First-principles data

Formula & Space group & Theory & EC − EF at the n-type doping limit [eV] & Lower of the n-type and p-type doping limits [eV] \\
\hline
tetragonal CuIn3Sb2Te2 & P-4m2, tetragonal & the study of doping limits (r2SCAN+rVV10, against HSE06's band edges) & -0.18 & -0.18 \\